DFT results

PBE predicts that Li13Al2Si3 [P-3m1] has a volume of 15 Å³/atom.
r²SCANh predicts that Ti2Lu5LiO12 [P2_1/c] has a volume of 11 Å³/atom.
r2SCAN gives LiCr5Se8 [C2/m] a volume of 20 Å³/atom.
r²SCAN+D4 predicts that BiAg5Se4 [Cmc2_1] has a volume of 23 Å³/atom.
r2SCAN predicts that half-Heusler BiPtY has a volume of 25 Å³/atom.
PBE predicts that Hf4KS8 [F-43m] has a volume of 25 Å³/atom.
r2SCAN gives AuNa2BO4 [P4_2/m] a volume of 12 Å³/atom.
PBE gives OsMn2 [Fd-3m] a volume of 12 Å³/atom.